B6Y (No. 221), r2SCAN-relaxed structure by GGA-PBEsol → mean Fermi velocity 10.3 ×10⁵ m/s
BaPdAs (P-6m2), r2SCAN structure by r²SCAN (remark: without dispersion, so weakly bound layers or chains may lie too far apart) → mean Fermi velocity 6.88 ×10⁵ m/s
GeIrLu (No. 62), r2SCAN-relaxed structure, b < a < c by HSE → mean Fermi velocity 4.17 ×10⁵ m/s
orthorhombic CuTe, structure optimized with r2SCAN, axes chosen so that c > b > a by HSE (remark: without dispersion, so weakly bound layers or chains may lie too far apart; the lattice has imaginary phonons at 295 K in one or more functionals) → mean Fermi velocity 11.1 ×10⁵ m/s
YAl2Ge2 (P-3m1), r2SCAN structure by r²SCAN + SOC → mean Fermi velocity 8.45 ×10⁵ m/s
C2LaNi (No. 38), structure optimized with r2SCAN, axes chosen so that c > b > a by GGA-PBEsol → mean Fermi velocity 3.18 ×10⁵ m/s
Au2InLu2 (No. 127), r2SCAN-relaxed structure by GGA-PBEsol → mean Fermi velocity 5.82 ×10⁵ m/s
Ca2CdPt2 (No. 71), structure optimized with r2SCAN, axes chosen so that c > b > a by GGA-PBEsol → mean Fermi velocity 7.28 ×10⁵ m/s
SrPt2As2 (P21/c), r2SCAN structure, axes b < c < a by HSE → mean Fermi velocity 4.62 ×10⁵ m/s
Cu4Al (P213), r2SCAN structure by r²SCAN → mean Fermi velocity 5.67 ×10⁵ m/s
Ag2AlSc (No. 225), r2SCAN-relaxed structure by r²SCAN + SOC → mean Fermi velocity 6.74 ×10⁵ m/s
SrNi5P3 (Cmcm), r2SCAN structure, axes a < c < b by LAK → mean Fermi velocity 2.97 ×10⁵ m/s
YPb3 (Pm-3m), r2SCAN structure by HSE → mean Fermi velocity 10.9 ×10⁵ m/s
AuBiCa (No. 186), r2SCAN-relaxed structure by r²SCAN (remark: without dispersion, so weakly bound layers or chains may lie too far apart; its Fermi surface is small, so slight doping could change this greatly) → mean Fermi velocity 6.40 ×10⁵ m/s
Pb5Rh4 (No. 69), structure optimized with r2SCAN, axes chosen so that c > b > a by GGA-PBEsol → mean Fermi velocity 4.33 ×10⁵ m/s
Heusler Cu2HfAl (Fm-3m), r2SCAN structure by HSE → mean Fermi velocity 9.40 ×10⁵ m/s
Sc4Ir7Si6 (Im-3m), r2SCAN structure by LAK → mean Fermi velocity 3.51 ×10⁵ m/s
orthorhombic GePt, r2SCAN-relaxed structure, b < a < c by r²SCAN + SOC → mean Fermi velocity 7.19 ×10⁵ m/s
LuNi4Sn (No. 216), r2SCAN-relaxed structure by LAK → mean Fermi velocity 2.96 ×10⁵ m/s
CaCd2Pd (No. 62), at the r2SCAN equilibrium geometry, lattice constants ordered c < a < b by GGA-PBEsol → mean Fermi velocity 5.66 ×10⁵ m/s
SrTl (No. 221), r2SCAN-relaxed structure by r²SCAN + SOC → mean Fermi velocity 8.19 ×10⁵ m/s
Ge2Ni (No. 64), r2SCAN-relaxed structure, c < b < a by LAK → mean Fermi velocity 7.04 ×10⁵ m/s
A15 CoV3, r2SCAN-relaxed structure by GGA-PBEsol → mean Fermi velocity 3.11 ×10⁵ m/s
La3Pt2 (R-3), r2SCAN structure by GGA-PBEsol → mean Fermi velocity 2.28 ×10⁵ m/s